Simulation summary

Al2Ru3Zr [Cmmm, No. 65] by r²SCAN => magnetic moment 0.00 μB/atom
Ni3Pd2Ag [P-1] by r²SCAN (remark: the magnetic order is undecided) => magnetic moment 0.40 μB/atom
Pr2VO8As [I-4m2, No. 119] by r²SCAN (remark: 4f moments left out) => magnetic moment 0.00 μB/atom
MnTb7Br12 [R-3, No. 148] by r²SCAN+rVV10 (remark: 4f moments left out) => magnetic moment 0.00 μB/atom